{"compound": "C11H17F3N2O2", "space_group": "P-1, No. 2", "method": "HSE06 hybrid DFT", "calculated smallest direct gap [eV]": 4.06, "calculated fundamental gap including spin–orbit effects [eV]": 4.04}
{"compound": "SiO2", "space_group": "Fd-3m", "method": "r2SCAN meta-GGA", "mean Bader atomic volume of silicon [Å^3]": 2.6, "mean Bader atomic volume of oxygen [Å^3]": 18.7}
{"compound": "AuGaSe2", "space_group": "Cc, No. 9", "method": "r²SCAN+rVV10", "hole effective mass along [001] [m₀]": 0.27, "hole effective mass along b [m₀]": 0.35, "m_h* (⊥ bc plane) [m₀]": 1.9}
{"compound": "AgLa2Ru", "space_group": "P2/m, No. 10", "method": "r2SCAN meta-GGA", "n(Ag 4d) per atom summed over filled states": 9.8, "normalized first moment of the occupied Ag 4d projected density of states about E_F [eV]": -5.12}
{"compound": "Cu2HgSSnTe3", "space_group": "Cm, No. 8", "method": "GW (G0W0@HSE06)", "Z factor at the valence band edge": 0.73, "CBM quasiparticle weight Z": 0.75}
{"compound": "Ca8RhZn2", "space_group": "C2/m, No. 12", "method": "r2SCAN meta-GGA", "second-order elastic constant C46 [GPa]": 2.6}
{"compound": "Al5Zn", "space_group": "Amm2, No. 38", "method": "r2SCAN meta-GGA", "V/N [A^3/atom]": 15.8}
{"compound": "Rh3Te2", "space_group": "Ibam, No. 72", "method": "r2SCAN meta-GGA", "interband contribution to ε_2 at 3 eV": 16, "interband contribution to ε_2 at 5 eV": 6.6}
{"compound": "Y8Ge5Sb", "space_group": "I-4", "method": "r2SCAN meta-GGA", "Fermi-level density of states [per eV per atom]": 0.57}
{"compound": "AgSe7SnY3", "space_group": "P63, No. 173", "method": "r2SCAN meta-GGA", "calculated smallest direct gap [eV]": 1.48, "calculated fundamental gap including spin–orbit effects [eV]": 1.41}
{"compound": "hexagonal BiK3", "space_group": "P63/mmc, No. 194", "method": "r²SCAN+rVV10 shifted to the HSE06 gap", "calculated excess of the optical onset over the energy gap [eV]": 0.08, "direct absorption onset at α = 10 μm⁻¹ [eV]": 1.77, "direct absorption coefficient at 589 nm [per μm]": 37, "ideal PCE at 0.5 μm absorber thickness (direct transitions only) [%]": 15.6}
{"compound": "LaO4Sb", "space_group": "C2/c, No. 15", "method": "r2SCAN meta-GGA", "calculated smallest direct gap [eV]": 3.11, "calculated fundamental gap including spin–orbit effects [eV]": 3.11}